## GaNi4Fe3 [I4/mmm, No. 139], neutral gallium on the iron site (next to 4 Ga and 8 Ni), 32-atom supercell
N12 results
density of states within about 0.4 eV of the Fermi energy: 0.891 states/eV per atom
spin polarisation near the Fermi level: -51.04 %
total magnetization of the cell: 33.76 μB
largest atomic spin magnetic moment: 2.568 μB

## MnFrCl3 [P6_3/mmc, No. 194], aluminum on the manganese site, substituted fraction x = 1/6
r2SCAN results
total magnetization of the cell: 24 μB
largest atomic spin magnetic moment: 4.401 μB

## Y3Ag2Al [P-3m1], neutral Ag vacancy, 36-atom cell, from the pure elements
r2SCAN results
E_form: 1.23 eV

## Ca2ScPd4Ge3 [P-4m2]
r²SCAN-L results
density of states within about 0.4 eV of the Fermi energy: 0.577 states/eV per atom

## TaNb2 [I4/mmm], (001) surface, 14.8 Å film
r2SCAN results
work function Φ: 3.61 eV

## MgCd2SSe2 [Cmc21], (100) surface, 12.6 Å film
PBEsol results
surface energy σ: 0.34 J m-2

## Fe3O4 [I4_1/amd, No. 141], phosphorus on the oxygen site, substituted fraction x = 1/16
PBEsol results
density of states within about 0.4 eV of the Fermi energy: 0.845 states/eV per atom
spin polarisation near the Fermi level: -67.75 %
total magnetization of the cell: 32.96 μB
largest atomic spin magnetic moment: 3.670 μB

## MgCa4 (1 0 0) [I4/m, No. 87], slab thickness = 9.6 Å
r2SCAN results
density of states within about 0.2 eV of the Fermi energy: 1.123 states/eV per atom

## YHBrI, neutral hydrogen vacancy in a sheet, 36-atom supercell
HISS results
calculated widest gap in the density of states around E_F: 2.580 eV
calculated gap between the highest occupied and lowest unoccupied levels: 1.434 eV
total magnetization of the cell: 1 μB

## InBr3 [C2/m, No. 12], atomically thin sheet, 2-layer
r2SCAN results
E_vac − E_CBM: 4.22 eV

## HfZrSn2S8 [C2/m]
r2SCAN results
avg. distance from Zr to its 6 NNs: 2.585 Å
avg. distance from Hf to its 6 NNs: 2.556 Å

## IrTi, (010) slab, ~8 Å slab cut parallel to {110} of the tetragonal parent structure, with Co occupying the outermost Ir sites
r2SCAN results
work function Φ: 4.14 eV